CaPd₆Bi [#123] / r2SCAN meta-GGA / worst-axis resistivity scaling figure of merit ρ0 × λ: 23.3 ×10⁻¹⁶ Ω m²
TiMnFe₂ [#123] / r2SCAN meta-GGA / worst-axis resistivity scaling figure of merit ρ0 × λ: 11.0 ×10⁻¹⁶ Ω m² / spin polarization of the current: -16 %
Sr₄Pd₄Si [#86] / r2SCAN meta-GGA / worst-axis resistivity scaling figure of merit ρ0 × λ: 32.4 ×10⁻¹⁶ Ω m²
Zr₂MnAl₃ [#194] / r2SCAN meta-GGA / worst-axis resistivity scaling figure of merit ρ0 × λ: 49.5 ×10⁻¹⁶ Ω m²
WCrRh6 [P4/mmm] / r2SCAN meta-GGA / worst-axis resistivity scaling figure of merit ρ0 × λ: 8.11 ×10⁻¹⁶ Ω m² / spin polarization of the current: 4 %
In₂Ta₃Te₆ [#155] / r2SCAN+rVV10 / worst-axis resistivity scaling figure of merit ρ0 × λ: 103 ×10⁻¹⁶ Ω m²
HfTaCAs [#187] / r2SCAN meta-GGA / worst-axis resistivity scaling figure of merit ρ0 × λ: 58.7 ×10⁻¹⁶ Ω m²
Mg₂ZrIn [#123] / r2SCAN meta-GGA / worst-axis resistivity scaling figure of merit ρ0 × λ: 18.5 ×10⁻¹⁶ Ω m²
LaMgAg2 [Amm2] / r2SCAN meta-GGA / worst-axis resistivity scaling figure of merit ρ0 × λ: 23.1 ×10⁻¹⁶ Ω m²
LaY₂Ir₇Cu₂ [#166] / r2SCAN meta-GGA / worst-axis resistivity scaling figure of merit ρ0 × λ: 39.9 ×10⁻¹⁶ Ω m²
Sc₂RhAl₃ [#194] / r2SCAN meta-GGA / worst-axis resistivity scaling figure of merit ρ0 × λ: 66.8 ×10⁻¹⁶ Ω m² / spin polarization of the current: 12 %
AgRhAsO6 [P-31c] / r2SCAN meta-GGA / worst-axis resistivity scaling figure of merit ρ0 × λ: 46.1 ×10⁻¹⁶ Ω m² / spin polarization of the current: -81 %